Computed values

HSE06+D3 predicts that HgAg2GeTe4 [No. 82] has a net magnetic moment of 0.00 μB per atom.
r2SCAN+rVV10 predicts that Au2Y [No. 139] has a net magnetic moment of 0.00 μB per atom.
r2SCAN+U predicts that Ga4Cu3NdO12 [No. 204] (remark: 4f moments left out) has a net magnetic moment of 0.00 μB per atom.
HSE06 predicts that MgSr2TeO6 [No. 12] has a net magnetic moment of 0.00 μB per atom.
HSEsol gives Sn15TiMg16As16P16 [No. 5] a net magnetic moment of 0.00 μB per atom.
r²SCAN gives HfSrGeO5 [No. 15] a net magnetic moment of 0.00 μB per atom.
HSE06+D3 gives InGeTe3 [P-31m] a net magnetic moment of 0.00 μB per atom.
r²SCAN predicts that Sc3Si [No. 221] has a net magnetic moment of 0.63 μB per atom.